DFT results

Ti<sub>2</sub>ZrHfSi<sub>4</sub> (Pm, no. 6)
functional: r²SCAN
energy of formation: -0.85 eV/atom

SrIr3B2 (P6/mmm)
functional: GGA-PBEsol
remark: without LO-TO splitting
top optical phonon: 648 cm-1